Calculated properties

Crystal & System & Functional & Remark & log10 of the uptake rate ratio of W(110) to Si$_3$N$_4$ at 150 °C \\
\hline
bare W(110) versus amorphous Si3N4 with 4.3 NH2 and 4.3 NH per nm² & initial uptake of tetrakis(dimethylamido)hafnium after the inhibitor butyl(dimethylamino)dimethylsilane (100 Pa; a layer with a one-molecule gap in each cell wherever it stays), precursor at 10 Pa & transition-state theory on optB88-vdW//r2SCAN+rVV10 (no better than guessing on published processes) & r2SCAN+rVV10 missed its lab check on sticking probabilities; first steps on ideal surfaces, not a film's selectivity; one patch of a glass that a learned potential made; the slab has a lower form; this approach missed its lab check on selectivity; uptake on W(110) is rough & -4.5 \\